DFT results

Si2N2O, N primary knock-on atom (PKA), sinoite lattice with c < b < a, 3-fold Si-coordinated site, cell size 200 atoms, temperature 0 K, [0.34 0.45 -1] knock-on, 51° off the vector to a bonded neighbour, Si atom 1.1 Å ahead with a lateral offset of 1.3 Å, one simulation with 17.2 eV transferred to the struck atom by r2SCAN molecular dynamics => elapsed time t at peak PE 40.9 fs, PKA displacement at the potential energy maximum 2.73 Å, shortest N-N interatomic distance in the supercell during the trajectory 2.03 Å, minimum N–O distance reached in the cell 1.44 Å, minimum N–Si distance reached in the cell 1.45 Å, shortest O-O interatomic distance in the supercell during the trajectory 2.53 Å
Si [Fd-3m, No. 227], Si primary knock-on atom (PKA), E_PKA = 20.6 eV, one run, T = 0 K, 144 atoms, CN = 4 (Si), initial velocity along [0.78 0.26 1], 25° off the PKA→bonded neighbor vector, impact parameter b = 0.9 Å to Si 3.7 Å ahead by r2SCAN molecular dynamics => elapsed time t at peak PE 101.6 fs, PKA displacement at the potential energy maximum 2.90 Å, shortest Si-Si interatomic distance in the supercell during the trajectory 1.64 Å
C [Fd-3m], recoiling C atom, bonded to 4 C, 184-atom cell at 0 K, kicked about 3° off [110], 37° from pointing at a bonded neighbour, on a line that passes 0.1 Å from the C atom 2.5 Å ahead, one trajectory after a recoil of 61.6 eV by r2SCAN molecular dynamics => elapsed time t at peak PE 25.7 fs, PKA displacement at the potential energy maximum 3.61 Å, shortest C-C interatomic distance in the supercell during the trajectory 0.95 Å
SiO2, O primary knock-on atom (PKA), α-quartz phase, one run, 35.7 eV primary knock-on atom with 2 bonds to Si, 180 atoms, T = 0 K, initial velocity along [-0.37 -0.63 1 -0.83] at 23° to one of its bond vectors, aimed 0.6 Å off the Si atom 1.5 Å ahead by r2SCAN molecular dynamics => elapsed time t at peak PE 49.6 fs, PKA displacement at the potential energy maximum 1.62 Å, shortest O-O interatomic distance in the supercell during the trajectory 1.67 Å, minimum O–Si distance reached in the cell 1.08 Å, shortest Si-Si interatomic distance in the supercell during the trajectory 2.51 Å
Al2O3, O primary knock-on atom (PKA), corundum phase, 190 atoms, 0 K, one run, recoil atom 4-fold coordinated by Al, initial kinetic energy 35.7 eV, directed ≈3° from antiparallel to the vector to one coordinating atom, 45° from the vector to another and 60° from the c direction, along a line passing 1.0 Å from the O atom 4.5 Å in front by r2SCAN molecular dynamics => elapsed time t at peak PE 44.2 fs, PKA displacement at the potential energy maximum 4.92 Å, shortest Al-Al interatomic distance in the supercell during the trajectory 2.30 Å, minimum Al–O distance reached in the cell 1.45 Å, shortest O-O interatomic distance in the supercell during the trajectory 1.28 Å
MgO [Fm-3m, No. 225], O primary knock-on atom (PKA), PKA bonded to 6 Mg, 184-atom supercell, T = 0 K, recoil about 3° off [211] and 33° from the direction to a bonded neighbor, impact parameter 1.1 Å with the Mg atom 1.8 Å ahead, single trajectory at a PKA energy of 74 eV by r2SCAN molecular dynamics (remark: the pseudopotentials are a few % off in the closest collision) => elapsed time t at peak PE 54.3 fs, PKA displacement at the potential energy maximum 5.45 Å, shortest Mg-Mg interatomic distance in the supercell during the trajectory 1.31 Å, minimum Mg–O distance reached in the cell 1.08 Å, shortest O-O interatomic distance in the supercell during the trajectory 1.33 Å
AlN [P6_3mc, No. 186], Al primary knock-on atom (PKA), WZ, PKA coordinated by 4 N, 192 atoms, 0 K, recoil ≈3° off a bond axis and toward that neighbor, 3° to a PKA→bonded neighbor vector, 108° to c, impact parameter b = 0.1 Å for N 1.9 Å downrange, single run, E_PKA = 20.6 eV by r2SCAN molecular dynamics => elapsed time t at peak PE 79.6 fs, PKA displacement at the potential energy maximum 0.37 Å, shortest Al-Al interatomic distance in the supercell during the trajectory 2.40 Å, minimum Al–N distance reached in the cell 1.31 Å, shortest N-N interatomic distance in the supercell during the trajectory 1.36 Å
SiC [P63mc], recoiling C atom, 4H polytype, on one of the polytype's inequivalent sites, bonded to 4 Si, 192-atom cell at 0 K, kicked about 3° off the line of one of its bonds, towards that neighbour, 3° from pointing at a bonded neighbour, 68° from the c axis, on a line that passes 0.1 Å from the Si atom 1.9 Å ahead, one trajectory after a recoil of 42.8 eV by r2SCAN molecular dynamics => elapsed time t at peak PE 50.4 fs, PKA displacement at the potential energy maximum 1.64 Å, shortest C-C interatomic distance in the supercell during the trajectory 1.70 Å, minimum C–Si distance reached in the cell 1.03 Å, shortest Si-Si interatomic distance in the supercell during the trajectory 1.86 Å
Si3N4, Si primary knock-on atom (PKA), β-Si3N4 crystal structure, CN = 4 (N), 182-atom box at 0 K, knocked away from a bond partner at ca. 3° to their bond axis, 68° from a direct hit on a bonded neighbour, inclined 87° to c, N atom 4.8 Å downrange at a lateral offset of 1.4 Å, single run with E_PKA = 39.1 eV by r2SCAN molecular dynamics => elapsed time t at peak PE 73.2 fs, PKA displacement at the potential energy maximum 5.21 Å, shortest N-N interatomic distance in the supercell during the trajectory 2.36 Å, minimum N–Si distance reached in the cell 1.45 Å, shortest Si-Si interatomic distance in the supercell during the trajectory 1.97 Å
HfO2, O primary knock-on atom (PKA), monoclinic baddeleyite, a < b < c, β = 99°, PKA coordinated by 4 Hf, 192-atom supercell at 0 K, recoil direction about 3° from [010] and 48° from the direction to a bonded neighbor, impact parameter 0.4 Å to the O atom 2.7 Å ahead, single trajectory at a PKA energy of 24.8 eV by r2SCAN molecular dynamics (remark: may be off, as a trajectory didn't conserve energy well) => elapsed time t at peak PE 24.2 fs, PKA displacement at the potential energy maximum 2.60 Å, shortest Hf-Hf interatomic distance in the supercell during the trajectory 3.02 Å, minimum Hf–O distance reached in the cell 1.60 Å, shortest O-O interatomic distance in the supercell during the trajectory 1.23 Å
SiGe [F-43m, No. 216], Si primary knock-on atom (PKA), E_PKA = 20.6 eV, one run, T = 0 K, 144 atoms, CN = 4 (Ge), initial velocity along [-1 -0.72 0.65], 11° off the PKA→bonded neighbor vector, impact parameter b = 0.5 Å to Ge 2.4 Å ahead by r2SCAN molecular dynamics => elapsed time t at peak PE 133.8 fs, PKA displacement at the potential energy maximum 1.81 Å, shortest Ge-Ge interatomic distance in the supercell during the trajectory 2.27 Å, minimum Ge–Si distance reached in the cell 1.51 Å, shortest Si-Si interatomic distance in the supercell during the trajectory 1.95 Å